formula; symmetry; case; functional; remark; result
cubic BaBi3; #221; -; r2SCAN+rVV10; -; "density 9.52 g/cm³; cohesive energy 3.03 eV/atom; states at Fermi level 0.512 per eV per atom"
cubic RuGe; #221; -; r2SCAN; -; "density 10.58 g/cm³; energy above competing phases 59 meV/atom; cohesive energy 5.29 eV/atom; states at Fermi level 0.20 per eV per atom"
monoclinic KAlSi2O6; #4; -; PBEsol; without LO-TO splitting; top optical phonon 1120 cm-1
Si3P5; Pm-3m; -; PBEsol; -; "density 3.35 g/cm³; states at Fermi level 0.32 per eV per atom"
orthorhombic NaScGeO4; #62; -; r2SCAN; -; volume 13.3 Å³/atom
InGa3AsP3; Cm; -; r2SCAN+rVV10; -; volume 21.9 Å³/atom
cubic Rb2TiF6; -; -; G0W0 with spin-orbit coupling; -; computed band gap 9.71 eV
orthorhombic Cd2Ga5As5I4; #44; -; r2SCAN+rVV10; -; energy of formation -0.43 eV/atom
orthorhombic AgBaO2; #63; -; r2SCAN+rVV10; -; volume 17.8 Å³/atom
monoclinic CaSnP2Se6; #7; -; r2SCAN; without LO-TO splitting; top optical phonon 480 cm-1
hexagonal Li5BaCu4; #183; element: Ba; PBEsol, harmonic; -; "lowest optical phonon at Γ (negative if imaginary) by PBEsol 39 cm⁻¹; highest phonon at Γ without the LO shift by PBEsol 362 cm⁻¹; lowest phonon among the waves that double the cell (negative if imaginary) by PBEsol 20 cm⁻¹; most imaginary phonon (negative, or 0 if there is none) by PBEsol 0 cm⁻¹; top of the phonon spectrum by PBEsol 388 cm⁻¹; mean phonon frequency by PBEsol 203 cm⁻¹"
monoclinic CsWO3F; #8; -; PBE0; -; net moment 0.00 μB/atom